DFT results

- a-SiO<sub>2</sub> (1.4 free OH nm⁻²), etch step (*O)2Si(OH)2 + H2O(g) → (*O)Si(OH)3 + *OH (H2O breaking the Si-O back bond; once the site has reacted with 1 H2O), at the Si that starts bonded to O at 1.61, O at 1.62, O at 1.63 and O at 1.63 Å, whose 1.63 Å bond breaks, 1.45 nm² cell: HSE06-D3(BJ)//r²SCAN+rVV10 (remark: r2SCAN+rVV10 missed its lab check on barriers; a higher saddle may lie on the way; one patch of a glass that a learned potential made; one site of one small amorphous model; the surface is metastable, as it has a lower form) activation barrier (from the adsorbed state) 1.45 eV, transition-state energy (relative to the separated reactants) 0.85 eV, reverse barrier 1.07 eV